Calculated properties

Within PBEsol, trigonal LaYCu<sub>2</sub>Ga<sub>2</sub> (#164) (lattice parameters set to LaYCu<sub>2</sub>Si<sub>2</sub> values) is found to have a calculated band-gap energy of 0.00 eV.
tetragonal Co<sub>2</sub>Ni<sub>4</sub>In<sub>2</sub>BC (#139) was studied in PBEsol+SOC, where its calculated band-gap energy equals 0.00 eV.
Within r2SCAN+SOC, orthorhombic W<sub>3</sub>ZnCd<sub>2</sub>Al<sub>6</sub> (#69) is found to have a calculated band-gap energy of 0.00 eV.
Within OFR2, CrFeCoSi (F-43m) (remark: doubtful) is found to have a calculated band-gap energy of 0.00 eV.
Within evGW0@PBEsol, tetragonal ordered Sr<sub>0.75</sub>Ca<sub>0.25</sub>Br<sub>2</sub> (#139) (uniaxial [001] strain of +1.5%) is found to have a calculated band-gap energy of 5.95 eV.
Within HSE06, Ge3BiGaTe6 (R3m) is found to have a calculated band-gap energy of 0.00 eV.
Within N12-SX, monoclinic ordered HfTe<sub>0.75</sub>Se<sub>0.25</sub> (#5) is found to have a calculated band-gap energy of 0.00 eV.
trigonal AgTl<sub>2</sub>GaF<sub>6</sub> (#164) was studied in HISS, where its calculated band-gap energy equals 5.69 eV.
Within HSE06, rhombohedral Be<sub>2</sub>Zn<sub>3</sub>Se<sub>3</sub>Te<sub>2</sub> (#160) is found to have a calculated band-gap energy of 1.78 eV.
Within PBEsol, tetragonal CuIn<sub>2</sub>AsSe<sub>2</sub> (#119) (ε<sub>biax</sub> = -1.5% in the (001) plane) is found to have a calculated band-gap energy of 0.00 eV.
Within HSE06, trigonal ScGaAl<sub>2</sub>N<sub>4</sub> (#156) (uniaxial [0001] strain of -1%) is found to have a calculated band-gap energy of 4.16 eV.
Within PBEsol+D3, orthorhombic ZnGa<sub>2</sub>O<sub>4</sub> (zinc gallate) (#63) (lattice parameters set to ZnAl<sub>2</sub>O<sub>4</sub> values) is found to have a calculated band-gap energy of 2.64 eV.
Within optB88-vdW, ScTa3Zr2 (P-62m) is found to have a calculated band-gap energy of 0.00 eV.
triclinic Sr<sub>2</sub>Al<sub>2</sub>Si<sub>2</sub>P<sub>5</sub>N (#1) was studied in HSE06, where its calculated band-gap energy equals 1.97 eV.
orthorhombic Ta<sub>3</sub>TiW<sub>4</sub> (#65) was studied in HISS+SOC, where its calculated band-gap energy equals 0.00 eV.
rhombohedral In<sub>3</sub>AlPAs<sub>3</sub> (#160) was studied in r2SCAN+D4, where its calculated band-gap energy equals 0.80 eV.
2H-SnS2 (P-3m1) (+1.2% shear strain between [0001] and [11-20]) was studied in r2SCAN+D3(BJ), where its calculated band-gap energy equals 1.75 eV. Experiment gives unstrained SnS2 (P-3m1) a band gap of 2.28 eV (single crystal, 300 K, indirect, XPS and IPES).
Within r2SCAN+D3(BJ)+SOC, tetragonal Mo<sub>2</sub>Si (#140) is found to have a calculated band-gap energy of 0.00 eV.
tetragonal BaY<sub>2</sub>ZnSe<sub>5</sub> (#140) was studied in r²SCAN, where its calculated band-gap energy equals 1.00 eV.
rhombohedral Zr<sub>2</sub>Pt<sub>2</sub>GePb (#160) was studied in HSE06, where its calculated band-gap energy equals 1.21 eV.
Within HSE06, tetragonal ZrNiGe (#129) is found to have a calculated band-gap energy of 0.00 eV.
Within HSE06, tetragonal NaAg<sub>4</sub>Cl<sub>5</sub> (#139) (uniaxial [001] strain of -0.75%) is found to have a calculated band-gap energy of 2.70 eV.
tetragonal WNi<sub>3</sub>MgZn (#139) was studied in HSE06, where its calculated band-gap energy equals 0.00 eV.
orthorhombic ordered Sn<sub>0.6</sub>Ge<sub>0.4</sub> (#44) (external pressure of 1 GPa) was studied in HSE06, where its calculated band-gap energy equals 0.00 eV.